First-principles data

HfO2 (hafnium oxide) (space group Pca21), Mg-vacancy pair (Mg_Hf–V_O), charge -1, spin 1/2, on the O site with 3 Hf at a mean 2.10 Å, about C1 symmetry, nucleus: O with 4 Hf at 2.10 to 2.32 Å, 2.2 Å from the atom with the most spin | DD-PBE0 on HSE06 geometries (remark: the electron may be partly the host's own) | isotropic ¹⁷O hyperfine constant A_iso -17.7 MHz | axial component of the ¹⁷O hyperfine tensor, (A∥ − A_iso)/2 -4.71 MHz | nuclear quadrupole coupling constant of ¹⁷O -1.03 MHz | Voronoi spin population of the atom 0.076 electrons